DFT results

Crystal & Space group & System & Functional & Remark & Result \\
\hline
TiRuAl$_5$ & P4/mmm, no. 123 & Nb$_{\mathrm{Ti}}$, 1/4 substitution & r2SCAN meta-GGA & - & substitution energy 0.27 eV \\
Nb$_4$VC$_2$N$_3$ & P3m1, no. 156 & Co$_{\mathrm{V}}$, 1/4 substitution & DFT (PBEsol) & - & substitution energy 2.23 eV \\
AlIn$_2$Ga$_3$As$_2$Sb$_4$ & C222, no. 21 & - & DFT (PBEsol) & doubtful: the cell and its end members may not have kept one structure & formation energy referenced to the C222 phases of In$_3$Ga$_3$As$_2$Sb$_4$ and Al$_3$Ga$_3$As$_2$Sb$_4$ 8.877 meV per atom \\
PbNbF$_6$ & Fm-3m, no. 225 & - & r2SCAN meta-GGA & - & a-axis lattice constant 8.874 angstrom \\